* Cl on S's site near the interface of amorphous HfO2 on monolayer MoS2, 1.3 Å into the monolayer MoS2 from interface 1: TASK (remark: one site in one model; one charge is only metastable; includes a wider rearrangement of the stack; the same calculation in HSE06 missed its lab check) Fermi level at the 0/-1 charge-state crossover, relative to the monolayer MoS2 VBM 1.90 eV
* O dangling bond on an O with a single Al neighbor near the interface of amorphous Al2O3 on single-layer MoS2, 0.3 Å into the amorphous Al2O3 from interface 2: HSE06+D3(BJ) (remark: one site in one model; a metastable level; includes a wider rearrangement of the stack; the carrier is trapped on other atoms nearby; this method missed its lab check) Fermi level at the +1/0 charge-state crossover, relative to the monolayer MoS2 VBM 1.78 eV
* S vacancy near the interface of a-SiO2 on ML MoS2, 1.5 Å into the monolayer MoS2 from interface 2, at a site bonded to 3 Mo: HISS (remark: one site in one model; one charge is only metastable; the defect moves or rebonds away from this site; includes a wider rearrangement of the stack; not converged with the cell's size; the same calculation in HSE06 missed its lab check) Fermi level at the +2/+1 charge-state crossover, relative to the monolayer MoS2 VBM -0.51 eV
* Mo vacancy near the interface of h-BN on monolayer MoS2, 3.1 Å into the monolayer MoS2 from interface 2, at a site bonded to 6 S: HISS (remark: one site in one model; one charge is only metastable; the carrier is trapped on other atoms nearby; not converged with the cell's size; the same calculation in HSE06 missed its lab check) Fermi level at the -2/-3 charge-state crossover, relative to the monolayer MoS2 VBM 2.53 eV